Calculated properties

- C (Fd-3m), +3% biaxial strain in the (110) plane, other dimensions held: GFN1-xTB (tight binding) E_strain 41.75 meV atom⁻¹, mean biaxial stress (tension positive) 37.66 GPa
- Pd (Fm-3m), -3% biaxial strain in the (001) plane: MEAM (force field) E_strain 14.76 meV atom⁻¹, mean biaxial stress (tension positive) -5.841 GPa
- Sc6InN7 (R-3m), +4.5% biaxial strain in the (0001) plane: PET-MAD-S 1.6 (machine-learned potential) E_strain 60.96 meV atom⁻¹, mean biaxial stress (tension positive) 17.49 GPa
- Pb2SnTiO6 (Pmm2), +6.75% shear strain between [100] and [001]: CHGNet 0.3.0 (machine-learned potential) E_strain 4.269 meV atom⁻¹, τ 1.121 GPa
- hexagonal WC (P-6m2), +2.4% shear strain between [1-100] and [11-20]: SevenNet-0 (machine-learned potential) E_strain 1.981 meV atom⁻¹, τ 2.508 GPa
- Cd2ZnTe3 (Imm2), -2% biaxial strain in the (010) plane: PET-MAD-S 1.6 (machine-learned potential) E_strain 5.866 meV atom⁻¹, mean biaxial stress (tension positive) -1.426 GPa
- beta-Si3N4 (P63/m), -1% uniaxial strain along [1-100]: DFT-PBE E_strain 1.046 meV atom⁻¹, uniaxial stress σ (positive in tension) -3.132 GPa
- SiGe (P3m1), shear strain of +1.5% between the [1-100] and [0001] directions: PET-OMAD-S (machine-learned potential) E_strain 0.626 meV atom⁻¹, τ 0.617 GPa
- Mg2Cd2Se3Te (P3m1), +2.4% (0001) biaxial strain: SevenNet-0+D3(BJ) (machine-learned potential) E_strain 7.115 meV atom⁻¹, mean biaxial stress (tension positive) 1.590 GPa
- Hg3Zn3S5Se (P3m1), -1% (0001) biaxial strain: DFT-PBEsol E_strain 1.556 meV atom⁻¹, mean biaxial stress (tension positive) -1.075 GPa
- Ge3Si5 (Cmm2), uniaxial strain ε = +0.8% along [010]: DFT-PBEsol E_strain 0.593 meV atom⁻¹, uniaxial stress σ (positive in tension) 1.142 GPa
- Li2RhGa intermetallic (F-43m), -3% (001) biaxial strain: DFT-PBEsol (remark: doubtful) E_strain 7.221 meV atom⁻¹
- Bi5Sb3 (R3m), -1.6% uniaxial strain along [11-20]: r2SCAN+D4 E_strain 1.578 meV atom⁻¹, uniaxial stress σ (positive in tension) -0.942 GPa
- AuIn2 (R3m), +1.5% uniaxial strain along [0001]: PET-OMAD-S (machine-learned potential) E_strain 0.967 meV atom⁻¹, uniaxial stress σ (positive in tension) 1.048 GPa
- Si3Ge5 (Cm), +1.5% (001) biaxial strain: PET-OMat-S (machine-learned potential) E_strain 4.530 meV atom⁻¹, mean biaxial stress (tension positive) 2.086 GPa
- zirconium tantalum tungsten carbide ZrTa4W3C8 (R3m), -1.6% (0001) biaxial strain: PET-MAD-S 1.6 (machine-learned potential) E_strain 8.004 meV atom⁻¹, mean biaxial stress (tension positive) -7.118 GPa
- Ge9Si (R3m), -1.2% (0001) biaxial strain: PET-OMAD-S (machine-learned potential) E_strain 3.103 meV atom⁻¹, mean biaxial stress (tension positive) -1.897 GPa
- scandium copper indium oxide ScCu2InO4 (C2/m), +3.6% (100) biaxial strain: PBE+U E_strain 19.69 meV atom⁻¹, mean biaxial stress (tension positive) 6.022 GPa
- YScN2 (P4/mmm), +1.6% uniaxial strain along [110], other dimensions held: PET-MAD-S 1.6 (machine-learned potential) E_strain 3.354 meV atom⁻¹, uniaxial stress σ (positive in tension) 4.935 GPa
- barium silicide Ba3Si4 (P4_2/mnm), +0.75% (110) biaxial strain: PET-MAD-S 1.6+D3(BJ) (machine-learned potential) E_strain 0.834 meV atom⁻¹, mean biaxial stress (tension positive) 0.581 GPa
- Zn3CdSn2O8 (Pm), -3.6% uniaxial strain along [001]: DFT-PBEsol E_strain 6.249 meV atom⁻¹, uniaxial stress σ (positive in tension) -4.608 GPa
- RuPt intermetallic (P4/mmm), +0.8% (001) biaxial strain: PET-OMAD-S (machine-learned potential) E_strain 2.644 meV atom⁻¹, mean biaxial stress (tension positive) 3.695 GPa
- Sn3Ge2SiN8 (Pm), uniaxially strained by +1.5% along [100], zero transverse strain: SevenNet-l3i5 (machine-learned potential) E_strain 1.330 meV atom⁻¹, uniaxial stress σ (positive in tension) 1.998 GPa
- Na3Cl2I (P-3m1), +2.4% (0001) biaxial strain: DFT (LDA) E_strain 3.185 meV atom⁻¹, mean biaxial stress (tension positive) 0.949 GPa